First-principles data

With DFT-PBEsol, we obtain for Ir$_2$RhCo$_4$Ni (#123) an elastic constant C11 of 383.2 GPa, an elastic constant C12 of 164.1 GPa, an elastic constant C13 of 178.7 GPa, an elastic constant C33 of 381.6 GPa, an elastic constant C44 of 198.6 GPa and a Poisson's ratio (Hill average) of 0.240.